1. Al2O3 (amorphous, 7.2 surface OH per nm²), F atom (in a molecule with no bond to the surface; bonded to H; accepting 2 H bonds from O, donating an H bond to O) of intact adsorbed HF, 0.90 nm⁻² coverage: HSE06 ΔSCF on r2SCAN+rVV10 geometries (remark: its lab check passed, but had no case like this; one small patch, and a learned potential made the glass; the surface is metastable, as it has a lower form; at best metastable, as a reacted form is lower) F 1s BE (vs. E_vac of the adsorbate-free surface, one-point calibration to experiment) 690.31 eV
2. O in-diffusion at Si-terminated C54 TiSi2(111), axes a < b < c, the most weakly bound atom of an adsorbed layer of 4.4 O atoms/nm² (3 per cell), with the others left on the surface, from its most stable site on the surface to that up to 2.15 Å deep: RPBE on rescaled rev-vdW-DF2 geometries (remark: not checked against measurements; the clean surface is partly reconstructed) overall barrier height excluding zero-point energy 1.47 eV
3. InN, N vacancy, direction-averaged, defect charge +3, carrier-phonon scattering not included: PBEsol (partly with r2SCAN force constants) + T-matrix and Boltzmann transport (remark: the same calculation in r2SCAN missed its lab check on dopants that give free carriers; the defect's scattering is probably a little low; the host's gap nearly or wholly closes in this functional; a lower structure may have been missed; this charge state may not be the stable one) defect density threshold for 10% suppression of κph at room temperature 2.5e+18 per cm³, defect density threshold for 50% suppression of κph at room temperature 4e+19 per cm³
4. orthorhombic HfZrO4 (Cmmm, No. 65), C_{O}, at the 4g position coordinated by 1 Hf and 2 Zr atoms, mean bond length 2.10 Å: r²SCAN (remark: the spin is unsure) number of unpaired electrons in the +4 charge state 0.0, number of unpaired electrons in the +3 charge state 1, number of unpaired electrons in the -1 charge state 1, number of unpaired electrons in the -2 charge state 0.0, C local moment for q = +3 (PAW sphere) 0.36 Bohr magnetons, C local moment for q = -1 (PAW sphere) 0.33 Bohr magnetons
5. gaseous RhH2Cp: ωB97X-D3(BJ) molecular dipole moment 2.39 D
6. Au cluster with 3 atoms on Ru(0001), adsorbed without reacting with the surface: RPBE (remark: the same calculation in r2SCAN+rVV10 missed its lab check) energy of the heaped or upright form less the flat-lying form 0.79 eV
7. NF3 on hydroxylated monoclinic ZrO2(-111) with 4.5 bridging OH per nm², undissociated, 0.75 molecules/nm²: RPBE-D3//r2SCAN+rVV10 (remark: not checked against measurements; at best metastable, as a reacted form is lower in r2SCAN+rVV10) ΔE_ads (negative means binding) -0.19 eV
8. clean RuAl(110) surface, surface Ru atom (bonded to 2 H, 6 Al and 4 Ru, and to B of the adsorbate; 0.3 Å above the adsorbate-free surface's top heavy atom) beside intact adsorbed B2H6, 1.00 nm⁻² coverage: PBEsol ΔSCF on r2SCAN+rVV10 geometries (remark: its lab check passed, but had no case like this; at best metastable, as a reacted form is lower) XPS chemical shift of Ru 3d5/2 from the substrate component 0.45 eV
9. bare Ir(111), surface Ir atom (bonded to 9 Ir, and to C of the adsorbate; 0.1 Å above the adsorbate-free surface's top heavy atom; one of 2 alike) beside intact adsorbed C2H4, coverage 0.98 per nm²: RPBE ΔSCF on r2SCAN+rVV10 geometries Ir 4f7/2 core-electron binding energy (CEBE) from EF on a scale anchored to one measured line 60.44 eV, XPS chemical shift of Ir 4f7/2 from the substrate component -0.36 eV
10. amorphous Ta2O5 with 4.7 OH per nm², inhibitor layer of ethanol (bound by EtOH + OH* → C2H5O* + H2O), 1.27 nm² cell: ωB97M-V//r2SCAN+rVV10 (remark: r2SCAN+rVV10 missed its lab check on layers' densities and losses; one patch of a glass that a learned potential made; the slab has a lower form) saturated surface coverage, with filling stopped when sites run out or the energy gain per further molecule is more than 0.7 eV below that of the first 4.7 molecules per nm²
11. Pd grain boundary diffusion along the Σ9 (221)[1-10] symmetric tilt boundary in fcc Au: GGA-PBEsol (remark: the same calculation in r2SCAN missed its lab check) diffusion barrier of the Pd_AuV_Au pair along [1-10] 0.75 eV, diffusion barrier of the Pd_AuV_Au pair along [11-4] 0.76 eV
12. Al(C2H5)2I on the Al-terminated (110) surface of Al3Ta: optB88-vdW//rev-vdW-DF2 (remark: the same calculation in rev-vdW-DF2 missed its lab check on binding energies; some starts fell apart, so it may be short-lived) Gibbs adsorption energy within the harmonic approximation at 200 °C and 10 Pa -0.33 eV, Gibbs adsorption energy within the harmonic approximation at 300 °C and 10 Pa -0.04 eV, Gibbs adsorption energy within the harmonic approximation at 400 °C and 10 Pa 0.25 eV
13. β-Si3N4(0001) with 6.0 OH and 6.0 NH per nm², ordered monolayer of the silanetriol C8H20O3Si (O-H* + R-Si(OH)3 → O-Si(OH)2R* + H2O, R = octyl), 4 molecules per nm², 2 per cell: rev-vdW-DF2 (remark: this kind of calculation missed its lab check; the silanes aren't cross-linked) z_max(molecules) − z_max(uncoated surface), excluding H atoms 10.3 angstrom
14. amorphous SiO2 with an orthorhombic Hf0.5Zr0.5O2(100) overlayer, Si atom (bonded to 4 O at 1.59 to 1.64 Å; 3.5 Å from the defect's centre; 0.6 Å into the amorphous SiO2 from the interface) at interstitial H (charge +1; 0.4 Å into the orthorhombic Hf0.5Zr0.5O2 from the interface) in a stack: r2SCAN ΔSCF on HSE06 geometries (remark: atoms' shifts narrowly missed their lab check; one small model of the interface; the alloy is an ordered stand-in; the frozen core made Si's shifts 12% too large in test molecules) Si 2p core-level shift relative to the same atom in the defect-free structure 0.21 eV
15. amorphous phase of In-Ga-Zn-O with 2:3:1 cation stoichiometry, In atom (bonded to 5 O and 1 H; to 5 O without the defect; 2.16 Å from the defect) at interstitial H (charge -1; as H on metal; nearest metals Ga at 1.6 Å, In at 2.2 Å, Ga at 3.0 Å, Zn at 3.0 Å and Ga at 3.3 Å): HSE06 on r2SCAN geometries (remark: such values missed their lab check, which had only other elements; a learned potential made the glass; usually not the lowest form at this charge; includes a lasting rearrangement of the glass) C_Q(¹¹⁵In) 203 MHz
16. amorphous InGaZnO4 of low density (5.53 g/cm³), Ga atom (bonded to 4 O; 3.55 Å from the defect) at an O vacancy (charge 0; the missing O was bonded to 2 In and 2 Zn; nearest metals In at 1.6 Å, In at 1.9 Å, Zn at 2.4 Å, Zn at 3.1 Å and Ga at 3.6 Å): r²SCAN (remark: not checked against measurements; a learned potential made the glass; with the core hole its sign may differ) initial-state gallium 1s core-electron binding energy minus its mean value in the film without defects 0.52 eV, defect-induced initial-state shift in the Ga 1s binding energy of the same atom -0.01 eV
17. one Pt atom on free-standing monolayer 1H-MoS2 with one Mo vacancy, where it lands: r2SCAN+rVV10 net atomic charge of Pt from Bader analysis 0.19 e, μ_Pt (Hirshfeld) 0.00 Bohr magnetons, net spin moment 0 Bohr magnetons, r_min(Pt–S) 2.27 angstrom
18. a-SiO2 with an OH site density of 4.1 sites/nm², MoCl5 adsorbed on a full inhibitor layer of dichlorodimethylsilane (bound by SiMe2Cl2 + H* → SiC2H6Cl* + HCl; 2.8 per nm²), cell footprint 1.45 nm², gas pressure set to 10 Pa: transition-state theory on optB88-vdW//r2SCAN+rVV10 (remark: not checked against measurements; one patch of a glass that a learned potential made; the slab has a lower form; with estimated vibrations) log₁₀ of the equilibrium fractional surface coverage of the undissociated molecule at 400 °C, reactions excluded -8.4
19. C-type Y2O3, (Va_{Y}–Va_{O}) defect complex, charge-state-specific ground-state geometry: DD-r2SCAN (remark: its two charges lie on unlike sites or axes; not checked against measurements) (−1/−2) charge transition level above the VBM 5.02 eV, pressure coefficient of the (-1/-2) transition level relative to the valence band maximum 18 meV/GPa, pressure dependence of the (-1/-2) level depth below EC, d(EC − ET)/dP 12 meV/GPa
20. Si(110), with one H on each top Si atom, reaction PH2(tBu) → PH(tBu)* + H* (opening one of the surface's Si-Si bonds; PH2(tBu) = (tert-butyl)phosphine), 1.25 nm² cell, gas at 10 Pa: transition-state theory on optB88-vdW//r2SCAN+rVV10 (remark: r2SCAN+rVV10 missed its lab check on sticking probabilities; the product can fall back, so it assumes a further step that takes 1 s) log10 of the net rate per site in s⁻¹ at 150 °C, ignoring competing reactions -14.4, log10 of the net rate per site in s⁻¹ at 250 °C, ignoring competing reactions -13.2, log10 of the net rate per site in s⁻¹ at 350 °C, ignoring competing reactions -13.1, log10 of the net rate per site in s⁻¹ at 450 °C, ignoring competing reactions -13.0
21. amorphous ternary oxide containing indium and zinc in a mole ratio of 2 to 1, O atom (bonded to 2 In and 2 Zn; 3.36 Å from the defect) at an O vacancy holding one H (charge +1; as H on metal; the missing O was bonded to 3 In and 1 Zn; nearest metals Zn at 1.8 Å, In at 2.1 Å, In at 2.3 Å, In at 2.6 Å and In at 3.4 Å): HSE06 on r2SCAN geometries (remark: such values missed their lab check; a learned potential made the glass) NQCC C_Q for ¹⁷O 2.30 MHz
22. first intermediate in the aqueous cleavage of the Zr-O bond of Zr(OH)3-OZr(OH)3 (a cluster model of ZrO2) by HO2⁻ (keeping its O-O bond), 3 further explicit waters, etchant at 1 mol/L, a path on which the metal first binds the new group; at this point: with the bond whole and a new group other than water on the metal: ωB97M-V/SMD//B3LYP-D4 Zr-O Wiberg bond order (bond to the leaving group) 0.69, IAO charge on the central Zr atom 1.67 e, q_IAO(leaving O) -0.85 e
23. near-interface oxygen vacancy in the Al2O3/As-terminated GaAs(001) stack, 1.8 Å into the amorphous Al2O3 from interface 1, the upper As-terminated (001) face of GaAs against Al2O3, total charge +1, reaction: H in the O vacancy → the vacancy + H on a nearby anion: r²SCAN (remark: one path at one site in one model; only H's modes are counted; not checked against measurements) zero-point energy contribution to the forward reaction barrier for hydrogen (¹H) -0.071 eV, ΔZPE of the forward barrier for D -0.050 eV, ΔZPE of the reverse barrier with hydrogen -0.156 eV, ΔE_ZPE,rev (D) -0.110 eV, ΔE_ZPE (reaction, H) 0.085 eV, ZPE correction to ΔE_rxn with D in place of H 0.060 eV
24. rutile MgF2 (P42/mnm, No. 136), P_{F}: r²SCAN QTAIM charge of the P atom with the defect in the -2 charge state -2.21 e
25. aqueous reaction with reactants CH3C(O)OOH and SiH(NH2)3 and products CH3COOH and Si(OH)(NH2)3, undissociated species, c = 1 mol/L, pure H2O as implicit solvent only: DLPNO-CCSD(T)/CBS//B3LYP-D4 plus ωB97M-V/SMD solvation (remark: checked against only a few measurements) ΔG_rxn at 25 °C -458.5 kJ/mol
26. V_O at the 180° (100) DW in polar o-phase Hf0.5Zr0.5O2 (Pca2_1), tetragonal distortion pattern retained, polar layers in registry, alternating cation planes along [001], q = +2, defect at fractional coordinates (0.25, 0.25, 0.25) of the nonpolar parent, 4-coordinate O site, 51 Å² of wall per defect: r2SCAN+rVV10 (remark: not checked against measurements; the periodic cell distorts the wall's potential step; uncorrected for its images' field, which can attract the wall) magnitude of the defect energy difference between the two domains 0.039 eV
27. the gas-phase reaction Zn(OH) → Zn + OH: CCSD(T)//PBE0-D3(BJ) (remark: not checked against measurements) ΔH_diss(298 K) of the bond 178.5 kJ/mol
28. Ta adatom on free-standing O-doped 1H-TaS2 monolayer (one upper-face S replaced by O): r2SCAN+rVV10 on rev-vdW-DF2 geometries (remark: not checked against measurements; noisy, as this method makes the sheet falsely magnetic) energy barrier for penetration through the sheet from above, measured from the landing site 2.58 eV, activation energy for passing through the sheet from below, starting from the landing site 2.92 eV
29. polar orthorhombic (Pca21) HfO2 with Sr on 3.12% of the cation sites and compensating vacancies on 1.56% of the O sites, (001) film at -2% biaxial strain, one quasi-random Hf31SrO63 cell, uniform polarization reversal through the tetragonal structure: r2SCAN+rVV10 (remark: this method missed its lab check; the tetragonal structure is distorted; real films switch at far lower fields) Ec,int from the path's maximum slope, forward direction 20.3 MV/cm, backward intrinsic coercive field (maximum-slope estimate from the switching path) 10.8 MV/cm
30. gas-phase dissociative ionization e⁻ + SH(OMe) → SH + OCH3⁺ (rearranged) + 2 e⁻: r2SCAN-D4//ωB97X-D3(BJ) (remark: not checked against measurements) minimum energy thermochemically required for the reaction at 0 K 9.74 eV
31. neutral Mo atom interacting with a neutral Ir atom in vacuum, lowest electronic state found, relative to the separated-atom limit: scalar-relativistic r2SCAN (remark: not checked against measurements; lacks spin-orbit coupling, which matters here) energy relative to the separated atoms at R = 1.1 Å 141.2 eV, energy relative to the separated atoms at R = 1.2 Å 84.50 eV, energy relative to the separated atoms at R = 1.3 Å 49.34 eV, energy relative to the separated atoms at R = 1.4 Å 27.61 eV, energy relative to the separated atoms at R = 1.5 Å 14.28 eV, energy relative to the separated atoms at R = 1.6 Å 6.193 eV
32. gas-phase reaction ZrCl3(NHEt) → ZrCl3(NH2) + C2H4: CCSD(T)//PBE0-D3(BJ) (remark: not checked against measurements) single-step enthalpy barrier at 298 K 306.8 kJ/mol